DFT results

We ran r2SCAN+U on the ScFe2F9(10-10) surface (space group #164) (terminated by half a layer of F over FeF, 2 F and ScF) and found that its surface energy γ is 0.77 J m-2.

We ran DFT-r2SCAN on the ZrMnSr2S5(010) surface (space group #36) (terminated by half a layer of S over MnS) and found that its surface energy γ is 0.62 J m-2.

We ran DFT-r2SCAN on the GaZr2P3O12(11-20) surface (space group #167) (terminated by 2 O over half a layer of O, P, half a layer of O, 2 P, 2 O and 4 O) and found that its surface energy γ is 1.36 J m-2.

We ran DFT-r2SCAN on the (011) surface of SrIrIn6 (space group Pmma) (ending in Sr (out of SrIn2) over In, In, 2 In (out of SrIn2) and Ir) and found that its surface energy γ is 0.70 J m-2.

We ran DFT-r2SCAN on the (20-1) surface of Cu2ZrTe2S (space group C2/m) (ending in TeS over Zr) and found that its surface energy γ is 0.19 J m-2.

We ran DFT-r2SCAN on the (120) surface of Zn2InTaN4 (space group Pmn21) (ending in ZnN over In, N and ZnN) and found that its surface energy γ is 1.17 J m-2.

When the Fe3VZr2(10-11) surface (space group #166) (terminated by half a layer of Fe over Zr) is calculated with DFT-r2SCAN, the surface energy γ is 2.49 J m-2.

We ran DFT-r2SCAN on the La3Si2(001) surface (space group #127) (terminated by half a layer of La over LaSi2) and found that its surface energy γ is 1.07 J m-2.

When the rocksalt RbF(110) surface (space group #225) (terminated by RbF over RbF) is calculated with DFT-r2SCAN, the surface energy γ is 0.39 J m-2.

We ran DFT-r2SCAN on the NbRuO4(100) surface (space group #109) (terminated by O over O and Ru2Nb2O4) and found that its surface energy γ is 1.08 J m-2.

We ran r2SCAN+U on the thortveitite-type Mn2P2O7(11-1) surface (terminated by half a layer of O over half a layer of O and P) and found that its surface energy γ is 0.93 J m-2.

We ran DFT-r2SCAN on the Sc2SbSe(101) surface (space group #62) (terminated by Se over Sc) and found that its surface energy γ is 0.81 J m-2.